| Compound | Space group | Case | Functional | Result |
|---|---|---|---|---|
| PbSrRu2O6 | #225 | with the lattice vectors of BaSrRu2O6 | PBEsol | net magnetization 0.34 Bohr magnetons per atom |
| ordered Si2.5Ge0.5C2 | #82 | biaxially strained by -0.5% in the (001) plane | PBE | lowest q = 0 optical phonon frequency ν_opt (minus sign if imaginary) 219.2 cm-1 |